We ran harmonic transition-state theory on r2SCAN+rVV10//rev-vdW-DF2 on bond cleavage in Ta(CH3)2(NH2)Cl2* yielding Ta(CH3)2(NH)Cl2* + H* on ε-TaN(10-11) terminated by N atoms (remark: the same calculation in rev-vdW-DF2 missed its lab check on barriers; a bond is so stretched that an adsorbate may be little more than its pieces; the barrier may be far too high, as the path may not begin at the reactant's lowest pose) and found that its log10 of the forward rate constant in s⁻¹ (200 °C) is 0.4, its log10 of the forward rate constant in s⁻¹ (300 °C) is 2.9 and its log10 of the forward rate constant in s⁻¹ (400 °C) is 4.7.

We ran harmonic transition-state theory on r2SCAN+rVV10//rev-vdW-DF2 on the reaction Mo((CH3)3CN)2Cl2* → Mo((CH3)3CN)Cl2* + (CH3)3CN* on Mo(110) precovered with 5.7 CH3 per nm² (1.75 nm² cell) (remark: the same calculation in rev-vdW-DF2 missed its lab check on clean surfaces' barriers; a ligand has nearly left the adsorbed molecule; the barrier may be too high, as the path starts above the reactants' lowest state; may be too fast, as any rise to the separated fragments isn't counted) and found that its log10 of the forward rate constant in s⁻¹ (200 °C) is 2.2, its log10 of the forward rate constant in s⁻¹ (300 °C) is 3.8 and its log10 of the forward rate constant in s⁻¹ (400 °C) is 5.0.

We ran harmonic transition-state theory on rev-vdW-DF2 on the bond scission of adsorbed CHCHCHCCHCH that gives CHCHCCHCHC* and H* on rhodium (100) (remark: this method missed its lab check on barriers) and found that its log10 of the forward rate constant in s⁻¹ (200 °C) is 8.6, its log10 of the forward rate constant in s⁻¹ (300 °C) is 9.5, its log10 of the forward rate constant in s⁻¹ (400 °C) is 10.0 and its log10 of the backward rate constant in s⁻¹ (300 °C, per site at unit coverages) is 6.5.

We ran harmonic transition-state theory on optB88-vdW//rev-vdW-DF2 on the reaction Si2H6* → SiH3SiH2* + H* on Ir(111) precovered with 2.5 Me-amd per nm² (1.61 nm² cell, Me-amd: N,N'-dimethylacetamidinate) (remark: the same calculation in rev-vdW-DF2 missed its lab check on clean surfaces' barriers; it may split as it lands; the saddle is mainly another motion than the bond's breaking; further bonds break past the saddle) and found that its log10 of the forward rate constant in s⁻¹ (200 °C) is 7.9, its log10 of the forward rate constant in s⁻¹ (300 °C) is 8.5 and its log10 of the forward rate constant in s⁻¹ (400 °C) is 8.9.

When the surface dissociation step SiF2I2* + * → SiFI2* + F* on Co/Si-terminated CoSi2(110) is calculated with harmonic transition-state theory on r2SCAN+rVV10//rev-vdW-DF2 (remark: the same calculation in rev-vdW-DF2 missed its lab check on barriers; the path may rise further; only an estimate, as no saddle converged), the log10 of the forward rate constant in s⁻¹ (200 °C) is 12.1, the log10 of the forward rate constant in s⁻¹ (300 °C) is 12.1, the log10 of the forward rate constant in s⁻¹ (400 °C) is 12.1, the log10 of the backward rate constant in s⁻¹ (300 °C, per site at unit coverages) is 4.0 and the log10 of the reaction probability per collision from the gas (300 °C) is 0.0.

When the reaction Al(EtCp)I* → Al(EtCp)* + I* on Al-terminated Ni2Al3(10-11) is calculated with harmonic transition-state theory on optB88-vdW//rev-vdW-DF2 (remark: the same calculation in rev-vdW-DF2 missed its lab check on barriers), the log10 of the forward rate constant in s⁻¹ (200 °C) is 11.4, the log10 of the forward rate constant in s⁻¹ (300 °C) is 11.6, the log10 of the forward rate constant in s⁻¹ (400 °C) is 11.7 and the log10 of the backward rate constant in s⁻¹ (300 °C, per site at unit coverages) is 8.9.

We ran harmonic transition-state theory on optB88-vdW//rev-vdW-DF2 on the Al(CH3)3* + CuCl* → Al(CH3)3Cl* + Cu* step on the (001) facet of the η2 phase of CuAl with Al/Cu termination, Miller indices referred to axes b < c < a (remark: the same calculation in rev-vdW-DF2 missed its lab check on barriers; only an estimate, as no saddle converged; further bonds break past the saddle) and found that its log10 of the forward rate constant in s⁻¹ (200 °C, per site at unit coverages) is 6.7, its log10 of the forward rate constant in s⁻¹ (300 °C, per site at unit coverages) is 7.8, its log10 of the forward rate constant in s⁻¹ (400 °C, per site at unit coverages) is 8.6 and its log10 of the backward rate constant in s⁻¹ (300 °C, per site at unit coverages) is 10.4.

When the reaction Al(N(CH3)2)2(iPr-amd)* → Al(N(CH3)2)2* + iPr-amd* on Al-terminated NiAl(100) (iPr-amd: N,N'-diisopropylacetamidinate) is calculated with harmonic transition-state theory on RPBE//rev-vdW-DF2, the log10 of the forward rate constant in s⁻¹ (200 °C) is 8.2, the log10 of the forward rate constant in s⁻¹ (300 °C) is 9.1, the log10 of the forward rate constant in s⁻¹ (400 °C) is 9.7, the log10 of the backward rate constant in s⁻¹ (300 °C, per site at unit coverages) is -6.6 and the log10 of the reaction probability per collision from the gas (300 °C) is -15.3.